First-principles data

PET-MAD-S 1.6 (machine-learned potential) run on ZrHf2Ca3N6 in No. 12 finished: bulk modulus B = 174 GPa
r²SCAN run on Au2ZnSiS4 in I-42m finished: ΔE_f = -0.41 eV atom⁻¹
mBEEF run on InKH2F4 in No. 97 finished: hole eff. mass (directional harmonic avg.) = 1.033 m_0
r2SCAN+SOC run on ZrSi2-type HfSi2, P = 16 GPa finished: density of electronic states g(E) within roughly 0.2 eV on either side of the Fermi level = 0.167 states/eV per atom
r²SCAN run on K2MgGeCl6 in R-3 (remark: without LO-TO splitting) finished: highest optical phonon frequency at Γ = 275 cm-1
HSE06 run on Ga5Sb2As3 in I-4m2 finished: calculated lowest direct band-gap energy E_dir = 0.821 eV [expt.: GaAs0.6Sb0.4 (alloy, F-43m): band gap 0.95 eV (298 K, E0 transition; flash-evaporated films and bulk samples, optical measurement)]
r2SCAN+D3(BJ) run on TiHf2Se6 in No. 148, +3% biaxial strain parallel to (0001) finished: lattice parameter a = 6.579 Å, length of lattice vector c = 18.16 Å, density ρ = 6.429 g/cm³, mean NN distance = 2.620 Å, minimum first-shell distance around Ti = 2.602 Å, maximum distance from Ti to its first-shell neighbors = 2.602 Å
HSEsol run on Bi2Au3La3SbH3 in No. 146 finished: average volume per atom = 20.9 Å^3/atom
PBEsol run on Li3PTeSe3 in Cm, +0.75% biaxial strain in the (100) plane finished: strain energy per atom = 0.391 meV atom⁻¹, average in-plane stress (σ_xx + σ_yy)/2 (tensile > 0) = 0.349 GPa
PBEsol run on Rh2BaP2 in No. 139 finished: bulk modulus B = 97 GPa
r²SCAN run on Cu2SiS2Se in No. 44 finished: CBM effective mass = 0.33 m_0
PET-OMat-S (machine-learned potential) run on Li2Na2Cs4TeSe3 in No. 42, P = 1.5 GPa (remark: without LO-TO splitting) finished: highest optical phonon frequency at Γ = 287 cm-1
HISS run on GaRhVTi in No. 216 finished: magnetization M = 0.75 Bohr magnetons per atom
MACE-MPA-0 (machine-learned potential) run on Zr3HfCN2 in No. 44 finished: average volume per atom = 14.0 Å^3/atom
HSE06 run on GaInB2As4 in No. 38 finished: lowest zone-center optical phonon frequency (negative if imaginary) = 53.26 cm-1
MACE-MPA-0 (machine-learned potential) run on ZnPt2Y3 in No. 123 finished: C44 = 35.48 GPa, VRH Poisson's ratio = 0.318, polycrystalline longitudinal sound velocity = 3.726 km s⁻¹, v_t (polycrystal) = 1.923 km s⁻¹, Θ_D (elastic) = 229.4 K
PBEsol run on FeMn5 in No. 189, [11-20]–[1-100] shear strain: +1.12% finished: density of electronic states g(E) within roughly 0.2 eV on either side of the Fermi level = 1.236 states/eV per atom, strain energy per atom = 0.598 meV atom⁻¹, shear component of the stress tensor = 1.612 GPa
PBEsol run on VScO4 in No. 13 finished: lowest zone-center optical phonon frequency (negative if imaginary) = 82.34 cm-1, one-third of the trace of the high-frequency dielectric tensor = 6.707, zero-frequency electronic refractive index (directional average) = 2.590
r²SCAN run on ZnMg5O6 in No. 123, P = 1.5 GPa finished: mean κ_lat (T = 300 K) = 24.46 W/(m·K), κ_L perpendicular to c at 300 K = 28.16 W/(m·K), c-axis component of the lattice thermal conductivity tensor at 300 K = 17.06 W/(m·K), average κ_L at 300 K (isotopically pure) = 25.80 W/(m·K)
optB88-vdW run on CsRbAu2F8 in Imm2 (remark: doubtful: it includes the strain energy of another functional's geometry) finished: excess enthalpy over a mechanical mixture of Immm CsAuF4 and Immm RbAuF4 = 3.319 meV atom⁻¹
PET-MAD-S 1.6 (machine-learned potential) run on SnInNb6 in No. 200, -1% uniaxial deformation along [001] finished: average volume per atom = 18.7 Å^3/atom
PBEsol run on Zr3CuAu2Ga3Sn3 in P-1 finished: bulk modulus B = 118 GPa
optB88-vdW run on Li2TeIBr5 in Cm finished: average volume per atom = 29.3 Å^3/atom
PBEsol0 run on Lu4SiGe3O14 in R-3m finished: calculated bandgap energy = 6.23 eV